DFT results

We ran PBEsol on orthorhombic Zn₃HgTe₄ (space group Amm2, no. 38) (Ima2-ordered) and found that its configurational energy (P-43m ordering taken as zero) is 4.179 meV per atom.